DFT (r2SCAN) gives Sc3TcC4 in Immm a bulk modulus of 191 GPa.
DFT-PBE predicts that Hf6NiPd2 intermetallic in I4/mcm, no. 140 has a bulk modulus of 135 GPa.
DFT-PBE predicts that ScNiBe2 intermetallic in C2/m, no. 12 has a bulk modulus of 117 GPa.
DFT (r2SCAN) gives BaRh2Ge2 (barium rhodium germanide) in I4/mmm, no. 139 a bulk modulus of 71 GPa.
DFT (r2SCAN) predicts that L21 Fe2TiAl has a bulk modulus of 195 GPa.
DFT (r2SCAN) predicts that Li5Sc2Nb2C3 in P-3m1 has a bulk modulus of 42 GPa.
DFT-PBE predicts that HoMg intermetallic in Pm-3m, no. 221 has a bulk modulus of 41 GPa.
DFT (r2SCAN) gives Pt8B (platinum boride) in Fm-3m, no. 225 a bulk modulus of 254 GPa.
DFT (r2SCAN) gives YCu3Al4O12 (yttrium copper aluminum oxide) in P-1, no. 2 a bulk modulus of 227 GPa.
DFT-PBE predicts that NaOH in P63/m has a bulk modulus of 18 GPa.
DFT-PBE gives TmCoNi2Be2 intermetallic in Cmmm, no. 65 a bulk modulus of 144 GPa.
DFT (r2SCAN) gives ScOsB2 (scandium osmium boride) in Pnma, no. 62 a bulk modulus of 241 GPa.
DFT (r2SCAN) gives CoNiBe3 intermetallic in P4/mmm, no. 123 a bulk modulus of 187 GPa.
r2SCAN+rVV10 gives BiAl2AsO6 in R3, no. 146 a bulk modulus of 59 GPa.
DFT (r2SCAN) predicts that LaTi(BO3)2 in R-3, no. 148 has a bulk modulus of 149 GPa.
DFT (r2SCAN) predicts that LaIr3B2 (lanthanum iridium boride) in P6/mmm, no. 191 has a bulk modulus of 247 GPa.
DFT-PBE gives DyNiC2 in Amm2 a bulk modulus of 159 GPa.
DFT (r2SCAN) gives Cs2NaTiF6 (cesium sodium titanium fluoride) in Fm-3m, no. 225 a bulk modulus of 42 GPa.
DFT (r2SCAN) gives Te4O11F2 in C2, no. 5 a bulk modulus of 117 GPa.
DFT-PBE gives V4Mo3Cr2Sn intermetallic in Cm, no. 8 a bulk modulus of 207 GPa.
r2SCAN+rVV10 predicts that Cs2LiSbBr6 in Fm-3m has a bulk modulus of 22 GPa.
DFT-PBE gives GdMgRh2 in Fm-3m a bulk modulus of 108 GPa.
r2SCAN+rVV10 gives beta-CuBr a bulk modulus of 53 GPa. Experimentally, CuBr (zincblende, F-43m) has a bulk modulus of 39 GPa.
DFT (r2SCAN) gives SrVMnB6 in Imm2 (no spin) a bulk modulus of 210 GPa.
DFT (r2SCAN) gives ThCoGa4 intermetallic in Cmcm, no. 63 a bulk modulus of 109 GPa.
DFT (r2SCAN) gives VMn2Sb3 (vanadium manganese antimonide) in P63/mmc, no. 194 a bulk modulus of 68 GPa.
DFT-PBE gives TaReB (tantalum rhenium boride) in P-62m, no. 189 (spin polarization neglected) a bulk modulus of 312 GPa.
DFT (r2SCAN) predicts that Cr2MnSb3 (chromium manganese antimonide) in P63/mcm, no. 193 has a bulk modulus of 68 GPa.
r2SCAN+rVV10 predicts that cubic Cs3Sb in Fm-3m has a bulk modulus of 13 GPa.
DFT (r2SCAN) predicts that NbCoB (niobium cobalt boride) in P4/nmm, no. 129 has a bulk modulus of 265 GPa.
DFT (r2SCAN) gives GdLuAl4 in F-43m a bulk modulus of 86 GPa.
DFT (r2SCAN) predicts that GdTi6Sn4 intermetallic in R-3m, no. 166 has a bulk modulus of 100 GPa.